r2SCAN meta-GGA predicts that a neutral N vacancy in MoN [P63/mmc] (32-atom cell, N-rich) has a defect formation enthalpy ΔHf of 1.57 eV. r2SCAN meta-GGA predicts that ordered Mg0.5Cd0.5Ga2O4 [F-43m] has a calculated largest spacing between adjacent energy levels near the Fermi level of 2.661 eV and a calculated gap between the highest occupied and lowest unoccupied levels of 2.661 eV.